[r2SCAN] Al substituting for Ir at the Σ3 (111)[1-10] symmetric tilt grain boundary in CsCl-type IrAl, substituting on the most open Ir site, one antisite atom per 0.62 nm² (remark: not checked against measurements): ΔE_seg from a substitutional site in bulk IrAl (negative = attractive) = -1.78 eV